First-principles data

| Formula | Symmetry | Case | Method | Remark | Result |
|---|---|---|---|---|---|
| Ag2Cu5 | I4/mmm | - | DFT-PBEsol | - | near-Fermi-level density of states (DOS, window half-width ≈ 0.2 eV) 0.296 states/eV per atom |
| Fe4YSi2 | P42/mnm, no. 136 | (1 0 0) face, t_film = 10.5 Å | MS-B86bl | - | near-Fermi-level density of states (DOS, window half-width ≈ 0.2 eV) 0.556 states/eV per atom; DOS spin polarization near EF -11.66 %; highest spin moment of any atom 2.249 μ_B |
| PtCo2 | Pnma, no. 62 | (1 0 0) face, t_film = 5.1 Å | DFT-PBEsol | - | near-Fermi-level density of states (DOS, window half-width ≈ 0.2 eV) 1.076 states/eV per atom; DOS spin polarization near EF -58.78 %; highest spin moment of any atom 1.985 μ_B |
| AgSc3Mg4 | P4/mmm, no. 123 | - | r2SCAN+SOC | - | near-Fermi-level density of states (DOS, window half-width ≈ 0.2 eV) 0.853 states/eV per atom |
| PtPdZn4 | - | (100) film, about 8 Å thick (on the ordered crystal's own axes), with Mg for the outermost Zn | DFT-PBEsol | - | near-Fermi-level density of states (DOS, window half-width ≈ 0.2 eV) 0.312 states/eV per atom |
| Ga2Co2Y | P4/nmm, no. 129 | (1 0 0) face, t_film = 6.0 Å | DFT (r2SCAN) | - | near-Fermi-level density of states (DOS, window half-width ≈ 0.2 eV) 0.820 states/eV per atom |
| YMg2 | I41/amd, no. 141 | (0 0 1) face, t_film = 6.9 Å | DFT-PBEsol | - | near-Fermi-level density of states (DOS, window half-width ≈ 0.2 eV) 1.019 states/eV per atom |
| Hf2GaN | R-3m | (11-20) surface, 6.4 Å film | DFT (r2SCAN) | - | near-Fermi-level density of states (DOS, window half-width ≈ 0.2 eV) 0.531 states/eV per atom |
| Al3CuTi4 | R3m, no. 160 | (11-20) face, t_film = 4.3 Å | DFT-PBEsol | - | near-Fermi-level density of states (DOS, window half-width ≈ 0.2 eV) 1.152 states/eV per atom |
| Mo2W3V3 | Immm, no. 71 | (0 1 0) face, t_film = 6.5 Å | DFT (r2SCAN) | - | near-Fermi-level density of states (DOS, window half-width ≈ 0.2 eV) 1.038 states/eV per atom |
| Hf3ZrRh2 | P4/mmm | (110) surface, 9.2 Å film | DFT (LDA) | - | near-Fermi-level density of states (DOS, window half-width ≈ 0.2 eV) 0.818 states/eV per atom |
| LaFe | R-3m | (11-20) surface, 7.9 Å film | DFT-PBEsol | - | near-Fermi-level density of states (DOS, window half-width ≈ 0.2 eV) 1.143 states/eV per atom; DOS spin polarization near EF -3.74 %; highest spin moment of any atom 1.273 μ_B |
| GaZnScCa | F-43m, no. 216 | (1 1 0) face, t_film = 7.3 Å | DFT-PBEsol | - | near-Fermi-level density of states (DOS, window half-width ≈ 0.2 eV) 0.646 states/eV per atom |
| Mo2V | P21/m, no. 11 | (0 1 0) face, t_film = 10.9 Å | DFT (LDA) | - | near-Fermi-level density of states (DOS, window half-width ≈ 0.2 eV) 0.907 states/eV per atom |
| Ca3Pt4Si2 | C2/m | (010) surface, 8.5 Å film | rMS-RPBEl | - | near-Fermi-level density of states (DOS, window half-width ≈ 0.2 eV) 0.490 states/eV per atom |
| ZrTiB4 | P6/mmm | (11-20) surface, 4.6 Å film | r2SCAN+D3(BJ) | doubtful | near-Fermi-level density of states (DOS, window half-width ≈ 0.2 eV) 0.373 states/eV per atom |